Simulation summary

Compound; Case; Theory; Remark; min E_seg vs. substitutional solute in bulk Cu (E_seg < 0: segregation favored) [eV]
grain-boundary In in fcc Cu, S11 (332)[11̄0] symmetric tilt boundary; solute concentration at the boundary of 1 atom/1.20 nm²; DFT-PBEsol; the same calculation in r2SCAN missed its lab check; -0.69